Computed values

According to DFT-r2SCAN, an O atom (bonded to 2 In, 1 Ga and 1 Zn; 2.70 Å from the defect) at interstitial H (charge -1; as H on metal; nearest metals Zn at 1.7 Å, In at 1.8 Å, Ga at 3.0 Å, Zn at 3.0 Å and Ga at 3.5 Å) in amorphous InGaZnO4 (cooled at 270 K/ps) (remark: such values missed their lab check; a learned potential made the glass; usually not the lowest form at this charge) has a C_Q (e²qQ/h) of ¹⁷O of -3.19 MHz and an EFG asymmetry parameter η of 0.64.